Computed values

amorphous-phase InGaZnO₄, Zn atom (bonded to 4 O at 1.93 to 2.15 Å), defect-free, quenched sample 2 by DFT (r2SCAN) (remark: such values missed their lab check; a learned potential made the glass; the sign means little, as η is near 1) => quadrupole coupling C_Q of ⁶⁷Zn -23.8 MHz, field-gradient asymmetry η 0.97